formula	theory	remark	standard deviation over sites of the lowest single-hop barrier (charge -1, H moves among the metals) [eV]
interstitial hydrogen in amorphous indium gallium zinc oxide (In:Ga:Zn = 2:2:1)	HSE06	a learned potential made the glass; not checked against measurements; in r2SCAN it would probably ionise first at some sites	0.29
H interstitial in an amorphous In-Ga mixed oxide (In:Ga = 3:1 by moles of metal)	r2SCAN	a learned potential made the glass; not checked against measurements; in r2SCAN it would probably ionise first at some sites	0.31